Computed values

Formula; Space group; Case; Theory; Remark; Energy relative to wurtzite [meV/atom]
InN; P6̄m2, #187; started as WC type; revPBE; doubtful: it includes the strain energy of another functional's geometry; 598.2
BP; P6̄m2, #187; -; DFT-LDA; doubtful: it includes the strain energy of another functional's geometry; 1293
gamma-CuI; -; -; PBE+D3(BJ); -; -3.02
hawleyite (CdS); -; -; PBE+D3; -; 0.47
GaN; P6₃/mmc, #194; -; SCAN; -; 609.7
AlN; P6̄m2, #187; -; DFT-LDA; -; 783.7
GaP; -; -; DFT (PBEsol); -; -8.13
MgTe; Fm3̄m, #225; -; DFT (PBE); -; 65.61
BN; P6₃/mmc, #194; -; DFT (PBE); doubtful: it includes the strain energy of another functional's geometry; 1749
wurtzite InSb; P63mc; started as Cmc21; B3LYP; doubtful: it includes the strain energy of another functional's geometry; -0.20
15R-ZnS; R3m, #160; -; Stillinger-Weber (force field); -; 0.00
BeO; F4̄3m, #216; -; r2SCAN meta-GGA; doubtful: it includes the strain energy of another functional's geometry; 7.84
AgI; F4̄3m, #216; started as I-4m2; DFT (PBE); doubtful: it includes the strain energy of another functional's geometry; -0.94
B1 ZnO; -; -; DFT-LDA; -; 113.0
rocksalt CdTe; Fm3̄m, #225; -; MS2; doubtful: it includes the strain energy of another functional's geometry; 129.5
CuCl; Fm-3m; -; DFT-LDA; doubtful: it includes the strain energy of another functional's geometry; 154.3
WN; F-43m; -; SCAN; doubtful: it includes the strain energy of another functional's geometry; 335.2
ZnSe; P4/nmm; -; PBEsol+D3(BJ); -; 146.4
ordered Si₀.₅Ge₀.₅; P6₃/mmc, #194; -; LAK; doubtful: it includes the strain energy of another functional's geometry; 570.6
rocksalt NbN; -; -; PW91; doubtful: it includes the strain energy of another functional's geometry; -198.2
zincblende CdSe; F4̄3m, #216; -; SCAN; -; -0.38
NiAs-type AlP; -; -; WC; doubtful: it includes the strain energy of another functional's geometry; 183.0